Simulation summary

an intermediate of the gas-phase reaction Al(CH3CH(CH3)O)(CH3)2 + Si(OH)(OSiH3)3 → Al(CH3)2(OH) + Si(OSiH3)3(OCH(CH3)2) (singlet, with both the old and the new bonds; second reactant: a molecular model of a lone silanol; surface modeled: silica) was studied in r2SCAN-D4//ωB97X-D3(BJ) (remark: not checked against measurements), where its ΔH(298 K) relative to separated reactants equals -113.1 kJ/mol.